DFT results

Formula & Space group & System & Method & Remark & Result \\
\hline
gas-phase abstraction Pt(CH3)2(cod) + CH3 → Pt(cyclo[CH2CH2CHCHCH2CHCHCH])(CH3)2 + CH4 & - & cod: 1,5-cyclooctadiene & ωB97M-V//ωB97X-D3(BJ) & - & Eckart tunneling correction factor for the highest transition state at 100 °C 5.8; Eckart tunneling correction factor for the highest transition state at 200 °C 2.8; Eckart tunneling correction factor for the highest transition state at 300 °C 2; Eckart tunneling correction factor for the highest transition state at 400 °C 1.7 \\
the gas-phase dissociative ionization e⁻ + SiBr(NMe2)3 → SiBr(NMe2)2 + NMe2⁺ + 2 e⁻ & - & - & PBE0-D3(BJ)//ωB97X-D3(BJ) & not checked against measurements; a ground state's spin is unsure; the ion is taken intact, though it has a lower isomer & thermochemical threshold E$_{th}$(0 K) 12.62 eV \\
Si-I & - & native Si interstitial ($\mathrm{Si_{i}}$), charge -1, spin 1/2, about C2v symmetry, nucleus: Si with 4 Si at 2.36 Å, 5.37 Å from the atom with the most spin, mean of 4 alike & r2SCAN on HSE06 geometries & probably depends on the cell's size; sensitive to the k-mesh; the isotropic part lacks core polarization & isotropic hyperfine interaction with the ²⁹Si nucleus -7.10 MHz; anisotropic HF interaction constant b for ²⁹Si (defined by A∥ = a + 2b) -0.24 MHz \\
α-quartz SiO2(0001) with 9.7 geminal silanols per nm² & - & etch step (*O)SiF3 + PF5(g) → *OPF4 + SiF4(g) (PF5 breaking the last Si-O back bond; once the site has reacted with 1 HF), 1.44 nm² cell & HSE06-D3(BJ)//r2SCAN+rVV10 with a ωB97M-V cluster correction & not checked against measurements & energy of adsorption before reaction (negative = favourable) -0.26 eV \\
polar o-HfO$_2$ with 6.25% of the cations replaced by Al and 1.56% of the O sites left vacant as compensation & - & (001) film, -1% biaxial strain, Hf$_{30}$Al$_2$O$_{63}$ SQS cell, homogeneous polarization switching via the tetragonal phase & HSE06 on r2SCAN+rVV10 geometries & the tetragonal structure is distorted & calculated band gap E$_g$ (at the transition state) 5.52 eV \\
the gas-phase dissociation TiH2 → TiH + H & - & - & PBE0-D3(BJ)//ωB97X-D3(BJ) & not checked against measurements & ΔE$_{diss}$(0 K) 2.54 eV \\
bare Mo(110) slab & - & C atom (bonded to 3 H and Ga, and to Mo of the surface; one of 3 alike) of intact adsorbed GaMe3, adsorption density 0.89 nm⁻² & r2SCAN on r2SCAN+rVV10 geometries & at best metastable, as a reacted form is lower & net Bader charge of the carbon atom in the ground state -0.46 e; QTAIM charge of C in the presence of the core hole, including the hole's charge -1.22 e; core-hole-induced increase in the adsorbate's Bader electron count (overestimates CT) 0.56; range of initial-state C 1s core-level shifts among like atoms (max − min) 0.07 eV \\
indium zinc oxide (amorphous, 5 In per 1 Zn) & - & O atom (bonded to 3 In and 1 Zn at 2.15 to 2.24 Å), pristine, quenched model 1 & LAK on r2SCAN geometries & such values missed their lab check; a learned potential made the glass & nuclear quadrupole coupling constant C_Q of ¹⁷O 1.88 MHz \\
self-trapped holes (a peroxide at charge +2) in amorphous In2O3 & - & on atoms within a few Å of an O site at the top of the valence band, originally bonded to In at 2.05 Å, In at 2.07 Å, In at 2.08 Å, Fermi level at the conduction band minimum, against the perfect film & DD-PBE0 & a learned potential made the glass; not checked against measurements, and a related check on crystals missed; one site in one model; includes a lasting rearrangement of the glass & defect formation energy, q = +2 2.73 eV \\
gas-phase reaction Mo(CO)5(OH2) → Mo(CO)4(OH2) + CO & - & - & a collision-limit estimate on ωB97M-V//PBE0-D3(BJ) & not checked against measurements & log10 of the upper limit to the high-pressure-limit rate constant (s⁻¹) at 200 °C 2.9; log10 of the upper limit to the high-pressure-limit rate constant (s⁻¹) at 300 °C 5.5; log10 of the upper limit to the high-pressure-limit rate constant (s⁻¹) at 400 °C 7.2 \\
elementary step RhCl(PF₃)₂* → RhCl(PF₃)* + PF₃* over Rh(111) in the presence of 3.8 preadsorbed NH species per nm² & - & surface cell area 1.57 nm² & RPBE//rev-vdW-DF2 & - & transition-state energy referenced to the vapour-phase reactant -1.17 eV; TS energy shift, covered minus clean surface, gas-referenced 0.23 eV \\
the gas-phase reaction ScCl2(hmds) → ScCl2 + hmds & - & hmds: bis(trimethylsilyl)amido & ωB97M(2)//PBE0-D3(BJ) & not checked against measurements & enthalpy of bond dissociation at 298 K 500.5 kJ/mol \\
decomposition of adsorbed SiH$_2$OH to adsorbed SiHOH and adsorbed H on the silicon-terminated (10$\bar{1}$1) face of hexagonal MoSi$_2$ & - & - & harmonic transition-state theory on RPBE//rev-vdW-DF2 & the surface itself rearranges; no saddle was found on the path & log10 k$_{fwd}$ (s⁻¹) at 200 °C 13.0; log10 k$_{fwd}$ (s⁻¹) at 300 °C 13.1; log10 k$_{fwd}$ (s⁻¹) at 400 °C 13.1 \\
H$_2$SO$_4$ attack on an Al(OH)$_2$(H$_2$O)-OAl(OH)$_2$(H$_2$O) cluster representing Al$_2$O$_3$ with Al–O bond rupture in aqueous medium & - & explicit solvation by 3 extra waters, 1 molar etchant in preassociated form, bond from metal to entering group formed first & r2SCAN-D4/SMD//B3LYP-D4 & this method missed its lab check; includes the metal's uptake of water; the metal may hold too few waters; forms with a further bridge, which can be much lower, were left out & ΔG$_{RC}$ relative to isolated reactants (T = 25 °C) -41.3 kJ/mol; ΔG(INT) relative to isolated reactants (bond unbroken, new metal-bound group other than H₂O, T = 25 °C) -102.3 kJ/mol; relative Gibbs energy of TS2 at 25 °C (Al-O cleavage and 2 H transfers, separated reactants set to zero) -43.5 kJ/mol; Gibbs free energy of the product complex relative to the separated reactants at 25 °C -61.7 kJ/mol \\
amorphous In-Ga oxide (In:Ga = 1:1) & - & O atom (bonded to 2 In and 1 Ga; to 1 In and 2 Ga without the defect; 3.35 Å from the defect) at an O vacancy (charge +2; the missing O was bonded to 1 In and 2 Ga; nearest metals In at 2.1 Å, Ga at 2.2 Å, Ga at 2.3 Å, Ga at 2.7 Å and Ga at 3.2 Å) & r2SCAN & such values missed their lab check; a learned potential made the glass; includes a lasting rearrangement of the glass & nuclear quadrupole coupling constant C_Q of ¹⁷O 3.90 MHz; η (EFG) 0.65 \\
alpha-Al$_2$O$_3$ & R$\bar{3}$c & H–Cl defect pair ($\mathrm{H_{i}}$–$\mathrm{Cl_{O}}$), charge +2, C1 symmetry, local vibrational mode: the 2nd highest of 3, a bend or wag of H across its bond to O & HSE06 at r2SCAN's lattice & - & harmonic vibrational frequency 1265 cm⁻¹ \\